With r2SCAN, we obtain for non-crystalline In<sub>0.5</sub>Si<sub>0.3</sub>W<sub>0.2</sub>O<sub>1.95</sub> (remark: a learned potential made the glass) a dielectric constant κ (static) of 11.3.
With r²SCAN+rVV10, we obtain for non-crystalline Si<sub>0.6</sub>B<sub>0.21</sub>Al<sub>0.19</sub>O<sub>1.8</sub> (remark: a learned potential made the glass) a mass per unit volume of 2.216 g/cm^3, an E-modulus of 61.3 GPa, an average cation CN of 3.82, an average bond distance of 1.602 angstrom and a formation energy of -2.89 eV atom⁻¹.
Calculations on non-crystalline Si<sub>0.5</sub>Al<sub>0.29</sub>Hf<sub>0.21</sub>O<sub>1.86</sub> with r²SCAN with HSE06's shift (remark: a learned potential made the glass) yield a calculated optical band gap E<sub>g</sub> from the Tauc plot of 6.25 eV and a n (λ = 633 nm) of 1.646.
Calculations on non-crystalline silicon aluminum oxynitride (Si<sub>0.9</sub>Al<sub>0.1</sub>O<sub>0.134</sub>N<sub>1.21</sub>) with r²SCAN with HSE06's shift (remark: a learned potential made the glass) yield a calculated optical band gap E<sub>g</sub> from the Tauc plot of 4.75 eV and a n (λ = 633 nm) of 2.004.
With r²SCAN with HSE06's shift, we obtain for non-crystalline Se<sub>0.56</sub>Sb<sub>0.26</sub>Ge<sub>0.18</sub> (remark: a learned potential made the glass; this method failed a lab check: Tauc gap, between like materials) a calculated optical band gap E<sub>g</sub> from the Tauc plot of 1.22 eV.
With r²SCAN+rVV10, we obtain for non-crystalline La<sub>0.67</sub>Mg<sub>0.23</sub>Hf<sub>0.1</sub>O<sub>1.43</sub> (remark: a learned potential made the glass) a mass per unit volume of 6.151 g/cm^3, an E-modulus of 91.9 GPa, an average cation CN of 6.03, an average bond distance of 2.348 angstrom and a formation energy of -3.51 eV atom⁻¹.
With r2SCAN, we obtain for amorphous Ti49Ba36Nb15 oxide (remark: a learned potential made the glass) a dielectric constant κ (static) of 20.8.
Calculations on non-crystalline Hf<sub>0.5</sub>Si<sub>0.5</sub>O<sub>x</sub> with r²SCAN+rVV10 (remark: a learned potential made the glass) yield a mass per unit volume of 5.676 g/cm^3, an E-modulus of 102 GPa, an average cation CN of 5.04, an average bond distance of 1.901 angstrom and a formation energy of -3.29 eV atom⁻¹.
With r2SCAN, we obtain for non-crystalline indium zinc oxide (Zn/(In+Zn) = 0.08) (remark: a learned potential made the glass) a dielectric constant κ (static) of 15.3.
Calculations on amorphous In45Sn32Al23 oxide with r²SCAN with HSE06's shift (remark: a learned potential made the glass) yield a n (λ = 633 nm) of 2.008.
With r2SCAN, we obtain for non-crystalline Hf<sub>0.39</sub>Si<sub>0.33</sub>Zr<sub>0.28</sub>O<sub>x</sub> (remark: a learned potential made the glass) a dielectric constant κ (static) of 13.4.
Calculations on amorphous Si75Al25 oxynitride with 47% N with r²SCAN+rVV10 (remark: a learned potential made the glass) yield a mass per unit volume of 2.831 g/cm^3, an E-modulus of 169 GPa, an average cation CN of 4.03, an average bond distance of 1.725 angstrom and a formation energy of -2.04 eV atom⁻¹.
Calculations on non-crystalline zirconium hafnium oxynitride (Zr<sub>0.62</sub>Hf<sub>0.38</sub>O<sub>1.042</sub>N<sub>0.639</sub>) with r²SCAN with HSE06's shift (remark: a learned potential made the glass) yield a calculated optical band gap E<sub>g</sub> from the Tauc plot of 3.33 eV and a n (λ = 633 nm) of 2.480.
With r²SCAN with HSE06's shift, we obtain for non-crystalline Si<sub>0.71</sub>B<sub>0.23</sub>Al<sub>0.06</sub>O<sub>1.86</sub> (remark: a learned potential made the glass) a calculated optical band gap E<sub>g</sub> from the Tauc plot of 7.93 eV and a n (λ = 633 nm) of 1.467.
Calculations on non-crystalline silicon scandium aluminum oxynitride (Si<sub>0.57</sub>Sc<sub>0.29</sub>Al<sub>0.14</sub>O<sub>1.276</sub>N<sub>0.339</sub>) with r2SCAN (remark: a learned potential made the glass) yield a formation energy of -2.724 eV atom⁻¹.
Calculations on non-crystalline Zr<sub>0.52</sub>Ba<sub>0.48</sub>O<sub>1.52</sub> with r²SCAN with HSE06's shift (remark: a learned potential made the glass) yield a calculated optical band gap E<sub>g</sub> from the Tauc plot of 5.20 eV and a n (λ = 633 nm) of 1.967.
With r²SCAN with HSE06's shift, we obtain for non-crystalline SiH (atomic ratio Si:H = 72:28, mass density 1.887 g cm⁻³) (remark: a learned potential made the glass; this method failed a lab check: refractive index) a n (λ = 633 nm) of 3.414.
With r²SCAN+rVV10, we obtain for non-crystalline Al<sub>0.44</sub>B<sub>0.25</sub>Li<sub>0.24</sub>Si<sub>0.07</sub>O<sub>1.29</sub> (remark: a learned potential made the glass) a mass per unit volume of 2.548 g/cm^3, an E-modulus of 91.4 GPa, an average cation CN of 3.97, an average bond distance of 1.749 angstrom and a formation energy of -2.89 eV atom⁻¹.
With r2SCAN, we obtain for amorphous Ta44Hf32Y24 oxide (remark: a learned potential made the glass) a dielectric constant κ (static) of 19.5.
Calculations on non-crystalline HfTeO<sub>x</sub> (Hf:Te = 12:88) with r2SCAN (remark: a learned potential made the glass) yield a dielectric constant κ (static) of 21.4.
With a learned potential, we obtain for non-crystalline silicon aluminum lanthanum tantalum oxynitride (Si<sub>0.39</sub>Al<sub>0.3</sub>La<sub>0.19</sub>Ta<sub>0.12</sub>O<sub>1.32</sub>N<sub>0.33</sub>) a density (d) of 4.283 g/cm^3, an atom density of 73.57 atoms/nm³ and an average cation coordination of 4.838.
With r²SCAN+rVV10, we obtain for non-crystalline Se<sub>0.57</sub>Sb<sub>0.27</sub>Ge<sub>0.16</sub> (remark: a learned potential made the glass) a mass per unit volume of 4.942 g/cm^3, an E-modulus of 19.8 GPa, an average coordination number of 2.67, an average bond distance of 2.556 angstrom and a formation energy of -0.163 eV atom⁻¹.
Calculations on non-crystalline aluminum silicon oxynitride (Al<sub>0.51</sub>Si<sub>0.49</sub>O<sub>1.163</sub>N<sub>0.388</sub>) with r2SCAN (remark: a learned potential made the glass) yield a dielectric constant κ (static) of 7.06.
With r²SCAN with HSE06's shift, we obtain for amorphous Sn69In31 oxide (remark: a learned potential made the glass) a n (λ = 633 nm) of 2.089.
Calculations on non-crystalline As<sub>0.39</sub>S<sub>0.31</sub>Sb<sub>0.3</sub> with r²SCAN with HSE06's shift (remark: a learned potential made the glass) yield a n (λ = 1550 nm) of 3.812.
Calculations on non-crystalline Te<sub>0.402</sub>As<sub>0.27</sub>Sb<sub>0.16</sub>Se<sub>0.088</sub>Ge<sub>0.08</sub> with a learned potential yield a density (d) of 5.345 g/cm^3, an atom density of 31.02 atoms/nm³ and an average coordination number of 2.773.
With r2SCAN, we obtain for a-Co<sub>0.65</sub>Fe<sub>0.14</sub>B<sub>0.11</sub>Hf<sub>0.1</sub> (remark: a learned potential made the glass) a mass per unit volume of 9.458 g/cm^3, an average coordination number of 12.2, an average bond distance of 2.531 angstrom and a formation energy of -0.0268 eV atom⁻¹.
Calculations on non-crystalline hafnium lanthanum zirconium oxynitride (Hf<sub>0.4</sub>La<sub>0.36</sub>Zr<sub>0.24</sub>O<sub>1.213</sub>N<sub>0.404</sub>) with r²SCAN with HSE06's shift (remark: a learned potential made the glass) yield a calculated optical band gap E<sub>g</sub> from the Tauc plot of 3.54 eV and a n (λ = 633 nm) of 2.269.
With r²SCAN with HSE06's shift, we obtain for non-crystalline Sn<sub>0.79</sub>Al<sub>0.08</sub>Ga<sub>0.08</sub>Zn<sub>0.05</sub>O<sub>1.87</sub> (remark: a learned potential made the glass) a n (λ = 633 nm) of 2.026.
Calculations on non-crystalline ZnInSnO<sub>x</sub> (Zn:In:Sn = 75:17:8) with r²SCAN with HSE06's shift (remark: a learned potential made the glass) yield a n (λ = 633 nm) of 2.124.
With r²SCAN with HSE06's shift, we obtain for amorphous Al43Y33Hf24 oxide (remark: a learned potential made the glass) a calculated optical band gap E<sub>g</sub> from the Tauc plot of 5.86 eV and a n (λ = 633 nm) of 1.890.
Calculations on non-crystalline Al<sub>0.71</sub>B<sub>0.22</sub>Zr<sub>0.07</sub>O<sub>1.53</sub> with r²SCAN+rVV10 (remark: a learned potential made the glass) yield a mass per unit volume of 3.109 g/cm^3, an E-modulus of 117 GPa, an average cation CN of 4.37, an average bond distance of 1.778 angstrom and a formation energy of -3.08 eV atom⁻¹.